According to HSE, an Ir atom occupying a vanadium lattice site in ScVO4 (scandium vanadate) [C2/c] (1 of 4 replaced) (remark: doubtful: it includes the strain energy of another functional's geometry) has an energy of substitution of 7.77 eV.

At the MACE-MPA-0 (machine-learned potential) level, Br substituting for S (site 1 of 5) in Pb4Sn2S5Se [Pm] (1 in 20) (remark: doubtful: it includes the strain energy of another functional's geometry) shows an energy of substitution of -0.14 eV.

At the optB88-vdW level, Ge substituting for As in LaAsO4 [I41/a] (1 in 4) (remark: doubtful: it includes the strain energy of another functional's geometry) shows an energy of substitution of 0.78 eV.

At the N12 level, a Ti atom occupying an In lattice site in ordered CuIn0.5Al0.5SSe [P1] (1 of 4 replaced) (remark: doubtful: it includes the strain energy of another functional's geometry) shows an energy of substitution of -0.68 eV.

At the HSE level, a Si atom occupying a Ge lattice site (site 3 of 3) in Ca2NbPt3Ge4 [C222] (1 of 12 replaced) shows an energy of substitution of -0.19 eV.

At the GGA-PBEsol level, a Te atom occupying an As lattice site (site 3 of 4) in Ga6PAs4Sb [Pmm2] (1 of 8 replaced) (remark: doubtful) shows an energy of substitution of 0.82 eV.

At the r²SCAN level, Bi substituting for S (next to 1 Cd and 3 Mg) in Mg3Cd4S4Se3 [P1] (1 in 8) shows an energy of substitution of 3.98 eV.

At the r2SCAN+SOC level, La substituting for Sr in SrZn2Al6 [P4/mmm] (1 in 4) shows an energy of substitution of -0.64 eV.

According to MACE-MPA-0+D3(BJ) (machine-learned potential), Si substituting for Ge in Mg3ZnGe2O8 [R-3m] (1 in 4) has an energy of substitution of -2.95 eV.

At the r²SCAN level, In substituting for Ga in NiGa4Al [I4/mcm] (1 in 16) shows an energy of substitution of 0.41 eV.

According to r²SCAN, an O atom occupying a F lattice site (next to 6 F and 3 La) in tysonite lanthanum fluoride [P-3c1] (1 of 54 replaced) has an energy of substitution of 4.09 eV.

At the rVV10 level, a Sb atom occupying a S lattice site (site 2 of 2) in rhombohedral molybdenum disulphide (1 of 32 replaced) shows an energy of substitution of 2.41 eV.

At the r²SCAN level, a N atom occupying an O lattice site in KCdCO3F [P-6c2] (1 of 18 replaced) shows an energy of substitution of 4.41 eV.

At the r²SCAN level, a Pt atom occupying a Ti lattice site (site 2 of 2) in gamma-trititanium pentoxide (1 of 12 replaced) shows an energy of substitution of 6.10 eV.

At the SevenNet-0 (machine-learned potential) level, a C atom occupying an O lattice site in Sc3SnO [Pm-3m] (1 of 8 replaced) shows an energy of substitution of 4.37 eV.

At the r2SCAN+rVV10 level, Zn substituting for Ga in CaGaAlS4 [C2/c] (1 in 6) (remark: doubtful: it includes the strain energy of another functional's geometry) shows an energy of substitution of 1.22 eV.

According to r2SCAN+SOC, W substituting for Ta (site 4 of 5) in Ta5NbC3 [P3m1] (1 in 20) (remark: doubtful: it includes the strain energy of another functional's geometry) has an energy of substitution of 0.98 eV.

According to BEEF-vdW, a Ga atom occupying a Zn lattice site (site 1 of 3) in ordered Mg1.5Zn1.5La [R3m] (1 of 12 replaced) (remark: doubtful: it includes the strain energy of another functional's geometry) has an energy of substitution of -0.28 eV.

According to GGA-PBEsol, a Zn atom occupying a Mn lattice site in CsMnF4 [P4/n] (1 of 4 replaced) has an energy of substitution of 0.71 eV.

At the r²SCAN level, a Mn atom occupying an Ir lattice site in CsCl-type IrAl (1 of 16 replaced) shows an energy of substitution of 1.11 eV.

According to SevenNet-l3i5 (machine-learned potential), a Pb atom occupying a Cu lattice site in stannite-type Cu2HgSiTe4 (1 of 10 replaced) has an energy of substitution of 0.37 eV.

At the MACE-MPA-0 (machine-learned potential) level, a Mo atom occupying a Cr lattice site in CrPd9Ag2 [P4/mmm] (1 of 4 replaced) (remark: not the ground state) shows an energy of substitution of -0.25 eV.

At the LDA level, As substituting for Se (site 3 of 7) in TiSn3SSe7 [Pm] (1 in 14) (remark: doubtful: it includes the strain energy of another functional's geometry) shows an energy of substitution of 1.42 eV.

At the r2SCAN+rVV10 level, Bi substituting for Se (site 1 of 3) in ZrSn3Se8 [P2/m] (1 in 16) (remark: doubtful: it includes the strain energy of another functional's geometry) shows an energy of substitution of 1.69 eV.